{"formula": "MnGa2AsO8", "sg": "Cmmm, No. 65", "xc": "r2SCAN+U", "elastic constant C11 [GPa]": 524, "elastic constant C12 [GPa]": 43.0, "elastic constant C13 [GPa]": 141, "elastic constant C22 [GPa]": 314, "elastic constant C23 [GPa]": 136, "elastic constant C33 [GPa]": 487}
{"formula": "Cs3NaMn2I9", "sg": "P-3m1, No. 164", "xc": "r2SCAN+U+rVV10", "density of states at the Fermi level [per eV per atom]": 0.29}
{"formula": "In4AlS6", "sg": "Cc", "xc": "r2SCAN+rVV10", "avg. Bader vol. (In) [Å3]": 21.4, "avg. Bader vol. (Al) [Å3]": 5.1, "avg. Bader vol. (S) [Å3]": 31.3}
{"formula": "Sr5Zn4Al", "sg": "P4/mmm, No. 123", "xc": "DFT (r2SCAN)", "unscreened Drude plasma frequency ħω_p [eV]": 4.57, "smallest eigenvalue of the unscreened plasma frequency tensor [eV]": 4.20, "first (lowest) plasmon energy [eV]": 9.50, "plasmonic FOM (−Re ε/Im ε) at 633 nm": 0.52, "solar absorptance αs (opaque) [%]": 33, "daylight transmission at 10 nm thickness [%]": 36}